{"formula": "ZrRh2Li", "sg": "P4/mmm, #123", "xc": "SOGGA11", "lowest zone-center optical phonon frequency (negative if imaginary) [1/cm]": 109.4}
{"formula": "MoSnS2Se2", "sg": "Pm, #6", "xc": "DFT-LDA", "remark": "doubtful: it includes the strain energy of another functional's geometry", "formation enthalpy [eV atom⁻¹]": -0.45}